DFT results

According to r2SCAN+rVV10, Sn2AuPd8(110) surface in C2/m (7.8 Å thin film) has a work function of 4.60 eV.
According to SOGGA, the (010) surface of RbKN4 in C2/m (4.4 Å film) has a work function of 1.37 eV.
According to optB88-vdW, RhRu4Sc5(110) surface in P4/mmm (4.5 Å thin film) has a work function of 3.83 eV.
According to DFT-r2SCAN, the (110) surface of CoPt3 in Pmmm (8.8 Å film) has a work function of 5.42 eV.